DFT results

Task: estimate the r²SCAN+U result for TiVO4 (space group P2/m) (remark: the magnetic order is undecided).
Answer: maximum on-site magnetic moment 0.78 μ_B and magnetic polarization J 0.17 T

Q: What does r2SCAN give for Mo2SnMnMg2Ba6O18 (space group Immm, orthorhombic)?
A: The maximum on-site magnetic moment is 2.50 μ_B, the magnetic polarization J is 0.00 T and the energy advantage of parallel spin alignment over the best alternative arrangement is -2 meV per magnetic atom.